Mg3Rh2Sb4 (P-3m1)
functional: r2SCAN+rVV10
energy of formation: -0.4 eV per atom

TaMo2O6 (Pna21)
functional: r2SCAN+U
net moment: 0.0 μB per atom

Y2MoFe3 (P6_3/mmc)
functional: PBEsol
volume: 16 Å³ per atom

YMg3N3 (P6_3/mmc)
functional: r²SCAN
volume: 13 Å³ per atom

ordered CdTe0.5Se0.5 (I-42d)
functional: r2SCAN+rVV10
volume: 31 Å³ per atom

CaTi2V2N5 (C2/m)
functional: PBEsol
density: 5.29 g/cm³
energy above competing phases: 228 meV/atom
states at Fermi level: 0.50 per eV per atom

Ta4Si3 (Fmmm)
functional: r²SCAN
volume: 16 Å³ per atom

SrOs2O6 (R32)
functional: r²SCAN
energy of formation: -1.6 eV per atom

Mn3Fe9O16 (P-4m2)
functional: r2SCAN+U
bulk modulus: 173 GPa

Ge2SiS6 (Fdd2)
functional: r2SCAN+rVV10
energy of formation: -0.5 eV per atom

KP (P212121)
functional: HSE06
theoretical band gap: 1.8 eV

miguelromeroite (Mn5(HAsO4)2(AsO4)2·4H2O)
functional: r2SCAN+U
theoretical least direct gap: 2.66 eV

Al2O3 (P2/m), (112) surface
functional: r²SCAN
surface energy: 0.8 J/m²
observed: Al2O3 (phase not stated): mean surface energy 0.905 J/m² (face)

Mg2RhPt (Fm-3m)
functional: r²SCAN
volume: 15 Å³ per atom

Zr18Nb5Mo3Co2 (P-6m2)
functional: r²SCAN
density: 7.21 g/cm³
energy above competing phases: 15 meV/atom
cohesive energy: 5.81 eV/atom
states at Fermi level: 1.04 per eV per atom

Co3Se4 (P-31m), double counting: fixed, bands: r2scan, kelvin: 600
functional: r2SCAN+DMFT at 600 K with a fixed double counting, paramagnetic
paramagnet's gap by DMFT: 0.0 eV

NbAsO3 (C2/c)
functional: r2SCAN+rVV10
theoretical band gap: 1.3 eV

Fe3O4 (iron(II,III) oxide) (Imma)
functional: DFT (HSE06)
band gap of the HSE06 run from which G0W0 starts: 0.85 eV

TiMo6Se8 (P-1)
functional: HSE06
theoretical band gap: 0.3 eV

Rb2K2ZrPo4 (C2/c)
functional: r²SCAN
theoretical band gap: 2.4 eV

BaLa2Ga2As4 (P-1)
functional: r²SCAN
volume: 28 Å³ per atom

Ni2Al2O5 (Pmma)
functional: r2SCAN+U+rVV10
energy of formation: -2.4 eV per atom

V3NiSb5 (P1)
functional: r2SCAN+rVV10
density: 7.27 g/cm³
energy above competing phases: 40 meV/atom
cohesive energy: 3.96 eV/atom
states at Fermi level: 0.25 per eV per atom

LiNbFe2P2 (Pmma)
functional: r²SCAN
shear modulus: 75 GPa
Young's modulus: 191 GPa